Computed values

According to DFT-r2SCAN, tetragonal Hf1 O4 V1 (I41md) (+1.5% uniaxial strain along [100], other dimensions held) has a magnetic moment of 0.2 μ_B/atom. According to vdW-DF2, monoclinic K1 O2 V1 (C2/m) (on the lattice of KCrO2) has a magnetic moment of 0.0 μ_B/atom. At the SOGGA11 level, orthorhombic Cu6 Mn1 Ni5 (Immm) (at 3 GPa) shows a magnetic moment of 0.4 μ_B/atom. At the DFT-r2SCAN level, monoclinic Cu2 Mn1 S1 Se3 Si1 (Cm) shows a magnetic moment of 0.6 μ_B/atom. According to HISS, MnCoPd2Ni2 (P2/m) (+1.5% uniaxial strain along [010], other dimensions held) (remark: doubtful: it relaxed to a cell whose proportions differ from the given one's by over 8%) has a magnetic moment of 1.5 μ_B/atom. At the DFT-r2SCAN level, tetragonal gadolinium orthovanadate (GdVO4) (I41/amd) (+1% uniaxial strain along [110]) shows a magnetic moment of 1.2 μ_B/atom. At the DFT-r2SCAN level, TaFe4Hg (F-43m) (on the lattice of TaFe4Zn) shows a magnetic moment of 1.2 μ_B/atom. At the WC level, Li4CoSn2S7 (C2) shows a magnetic moment of 0.2 μ_B/atom. According to DFT-HSE06, orthorhombic Cl2 Cr1 F1 (Immm) (+2% biaxial strain in the (001) plane, other dimensions held) has a magnetic moment of 0.8 μ_B/atom. According to DFT-PBEsol, tetragonal Co8 W1 (I4/mmm) has a magnetic moment of 1.0 μ_B/atom. At the DFT-r2SCAN level, Ba2NiWO6 (Fm-3m) shows a magnetic moment of 0.2 μ_B/atom. According to DFT-PBEsol, Li4Co7O16 (P21) (remark: doubtful: two programs disagree under PBEsol) has a magnetic moment of 0.3 μ_B/atom. At the r2SCAN-L level, monoclinic Co1 Fe1 Li1 O3 (C2) shows a magnetic moment of 0.2 μ_B/atom. According to BEEF-vdW, cubic Gd3 In1 O1 (Pm-3m) has a magnetic moment of 4.3 μ_B/atom. At the TM level, tetragonal Fe2 Mn1 Ta3 (P4/mmm) (remark: doubtful) shows a magnetic moment of 0.3 μ_B/atom. According to optB86b-vdW, trigonal Hf4 S8 Te2 V1 (P3m1) has a magnetic moment of 0.1 μ_B/atom. At the MS1 level, rhombohedral Mg2 Ni9 Sc1 (R-3m) shows a magnetic moment of 0.2 μ_B/atom. At the DFT-r2SCAN level, Co5Al4 (I4/mmm) (-4.5% biaxial strain in the (001) plane, other dimensions held) shows a magnetic moment of 0.4 μ_B/atom. At the TASK level, trigonal Co6 Ge4 Pt1 (P3m1) (+3% biaxial strain in the (0001) plane) shows a magnetic moment of 0.7 μ_B/atom. At the r2SCAN+D3(BJ) level, rhombohedral Cl6 Cr1 Cu2 (R3) (on the lattice of Cu2MoCl6) (remark: doubtful) shows a magnetic moment of 0.4 μ_B/atom. At the optB86b-vdW+SOC level, tetragonal C1 Fe2 Sn1 W1 (P4/mmm) shows a magnetic moment of 0.7 μ_B/atom. According to DFT-r2SCAN, tetragonal Co3 Sb4 Sr2 (P-4m2) (remark: doubtful) has a magnetic moment of 0.3 μ_B/atom. According to HISS, trigonal Al3 Co5 (P3m1) (on the lattice of Cu5Al3) has a magnetic moment of 1.2 μ_B/atom. According to WC, tetragonal Mg1 Mn1 Se2 (P4/mmm) (at 10 GPa) (remark: not the ground state) has a magnetic moment of 1.1 μ_B/atom.